{"compound": "Mo(110)/a-SiO₂/Mo(110) stack with 1.8 extra O atoms per nm²", "system": "added Mg atom (bonded to 3 O at 1.84 to 1.99 Å; 3.2 Å into the amorphous SiO2 from the electrode's outer plane) at Mg on Si's site (3.2 Å into the amorphous SiO2 from the electrode's outer plane) in a stack", "method": "LAK ΔSCF on r2SCAN geometries", "remark": "atoms' shifts narrowly missed their lab check; one small model of the interface; the stack has a lower, rebuilt form; includes a wider rearrangement of the stack; the oxide's binding energies are probably too high", "Fermi-level-referenced Mg 2p binding energy (calibrated with one measured line) [eV]": 50.86}